Ruddlesden-Popper Sr3Mo2O7, (001)-plane biaxial strain: +2%, cell clamped out of plane by RPBE (remark: doubtful) -> strain-induced change in total energy 10.41 meV/atom
β-silicon nitride, uniaxial strain ε = +2% along [11-20] by GFN1-xTB (tight binding) -> strain-induced change in total energy 3.290 meV/atom, uniaxial tensile stress (negative in compression) 4.702 GPa
rock-salt NaCl in Fm-3m, -1.5% uniaxial strain along [111] by PBEsol -> strain-induced change in total energy 0.687 meV/atom, uniaxial tensile stress (negative in compression) -0.457 GPa
orthorhombic tridymite (silica) in C2221, +4.5% [010] uniaxial strain, lateral dimensions fixed by PBEsol -> strain-induced change in total energy 6.376 meV/atom, uniaxial tensile stress (negative in compression) 3.460 GPa
trigonal Mg2Zn4SSe5 in P3m1, (0001)-plane biaxial strain: +1.6%, cell clamped out of plane by MACE-MPA-0+D3(BJ) (machine-learned potential) -> strain-induced change in total energy 4.959 meV/atom, mean in-plane stress (negative in compression) 2.049 GPa
orthorhombic BaSrRu2O6 in Imm2, +1% equibiaxial strain in (001) by SevenNet-0 (machine-learned potential) -> strain-induced change in total energy 1.694 meV/atom, mean in-plane stress (negative in compression) 2.051 GPa
C40 tantalum digermanide, +1% [0001] uniaxial strain, lateral dimensions fixed by SevenNet-0 (machine-learned potential) -> strain-induced change in total energy 1.438 meV/atom, uniaxial tensile stress (negative in compression) 2.799 GPa
tetragonal Ba2ZrTiO6 in P4/mmm, uniaxial strain ε = +1% along [110] by PET-MAD-S 1.6 (machine-learned potential) -> strain-induced change in total energy 1.114 meV/atom, uniaxial tensile stress (negative in compression) 2.535 GPa
monoclinic CdZnS2 in Cm, [100], [010] shear strain component = +1.8% by PET-OMat-S (machine-learned potential) -> strain-induced change in total energy 0.494 meV/atom, shear stress component 0.379 GPa
Pb2Sn4Se3Te3 in P2/m, -1.2% biaxial strain in the (001) plane by PBEsol -> strain-induced change in total energy 1.833 meV/atom, mean in-plane stress (negative in compression) -0.838 GPa
monoclinic PtCo2NiB4 in Pm, (100)-plane biaxial strain: -1.5%, cell clamped out of plane by PET-OMat-S (machine-learned potential) -> strain-induced change in total energy 7.392 meV/atom, mean in-plane stress (negative in compression) -9.507 GPa
monoclinic Li2TaNbO6 in C2, +0.5% equibiaxial strain in (100) by PBEsol -> strain-induced change in total energy 0.067 meV/atom, mean in-plane stress (negative in compression) 0.674 GPa
monoclinic Ti2IrNiSi2 in P21/m, uniaxial strain ε = -0.75% along [001] by PBE -> strain-induced change in total energy 0.683 meV/atom, uniaxial tensile stress (negative in compression) -1.798 GPa
monoclinic In4AlGa3P6As2 in Pm, -0.8% equibiaxial strain in (001) by SevenNet-l3i5 (machine-learned potential) -> strain-induced change in total energy 1.206 meV/atom, mean in-plane stress (negative in compression) -0.995 GPa
orthorhombic PdNiSn2 in Pmc21, uniaxial strain ε = -3% along [010] by PET-OMat-S (machine-learned potential) -> strain-induced change in total energy 2.297 meV/atom, uniaxial tensile stress (negative in compression) -1.296 GPa
monoclinic Sn4Se5S3 in Cm, (010)-plane biaxial strain: +2%, cell clamped out of plane by PBEsol -> strain-induced change in total energy 5.174 meV/atom, mean in-plane stress (negative in compression) 1.628 GPa
HfTi2V3N6 in C2/m, +2% uniaxial strain along [001] by GFN1-xTB (tight binding) (remark: doubtful: it relaxed to a cell whose proportions differ from the given one's by over 8%) -> strain-induced change in total energy 2.800 meV/atom, uniaxial tensile stress (negative in compression) 4.815 GPa
tetragonal NiCuAl2 in P4/mmm, (001)-plane biaxial strain: +4.5%, cell clamped out of plane by PET-OMAD-S (machine-learned potential) -> strain-induced change in total energy 39.21 meV/atom, mean in-plane stress (negative in compression) 10.29 GPa
monoclinic Pt2PdNiSi4 in Pm, +2% equibiaxial strain in (100) by MACE-MPA-0 (machine-learned potential) -> strain-induced change in total energy 8.224 meV/atom, mean in-plane stress (negative in compression) 4.427 GPa
trigonal bismuth monotelluride in P-3m1, [0001], [1-100] shear strain component = +1.5% by MACE-MPA-0+D3(BJ) (machine-learned potential) -> strain-induced change in total energy 0.648 meV/atom, shear stress component 0.406 GPa
monoclinic AgCu4 in C2/m, (100)-plane biaxial strain: +2%, cell clamped out of plane by EAM (force field) -> strain-induced change in total energy 10.14 meV/atom, mean in-plane stress (negative in compression) 5.888 GPa
tetragonal Li4Fe4As3Bi in P4mm, -2.4% [001] uniaxial strain, lateral dimensions fixed by MACE-MPA-0 (machine-learned potential) -> strain-induced change in total energy 2.848 meV/atom, uniaxial tensile stress (negative in compression) -2.518 GPa
zinc blende gallium nitride in F-43m, uniaxial strain ε = +0.8% along [001] by LDA -> strain-induced change in total energy 0.378 meV/atom, uniaxial tensile stress (negative in compression) 1.428 GPa
trigonal InGaN2 in P3m1, uniaxial strain ε = -2.4% along [1-100] by PET-MAD-S 1.6 (machine-learned potential) -> strain-induced change in total energy 5.051 meV/atom, uniaxial tensile stress (negative in compression) -4.882 GPa
tetragonal AgAu2N in P4/mmm, +1% equibiaxial strain in (001) by PET-OMat-S (machine-learned potential) -> strain-induced change in total energy 2.732 meV/atom, mean in-plane stress (negative in compression) 2.123 GPa
tetragonal Hf2NbTiO8 in P-42m, +0.75% equibiaxial strain in (001) by PBEsol (remark: doubtful: the cells may be in different spin or electronic states, so their differences needn't come from the stated change) -> strain-induced change in total energy 1.036 meV/atom, mean in-plane stress (negative in compression) 3.235 GPa
WMo2S4TeSe, two-dimensional structure, under an in-plane biaxial strain of -3% by PET-OMAD-S (machine-learned potential) -> strain-induced change in total energy 26.20 meV/atom, mean normal membrane stress (tension positive) -4.996 N/m
rhombohedral Cd4S3Se in R3m, +1% equibiaxial strain in (0001) by PET-OMat-S+D3(BJ) (machine-learned potential) -> strain-induced change in total energy 1.499 meV/atom, mean in-plane stress (negative in compression) 0.898 GPa
orthorhombic TaNbP2 in Pmm2, uniaxial strain ε = +2% along [010] by MACE-MPA-0 (machine-learned potential) -> strain-induced change in total energy 5.510 meV/atom, uniaxial tensile stress (negative in compression) 5.614 GPa
tellurium-I, (0001)-plane biaxial strain: +2%, cell clamped out of plane by CHGNet 0.3.0 (machine-learned potential) (remark: doubtful: it relaxed to a cell whose proportions differ from the given one's by over 8%) -> strain-induced change in total energy 2.300 meV/atom, mean in-plane stress (negative in compression) 0.313 GPa
γ-tungsten trioxide, +2% [010] uniaxial strain, lateral dimensions fixed by PET-MAD-S 1.6 (machine-learned potential) -> strain-induced change in total energy 1.624 meV/atom, uniaxial tensile stress (negative in compression) 1.645 GPa
Pb2ZrTiO6 in P4mm, +0.8% uniaxial strain along [100] by PBEsol -> strain-induced change in total energy 0.455 meV/atom, uniaxial tensile stress (negative in compression) 1.472 GPa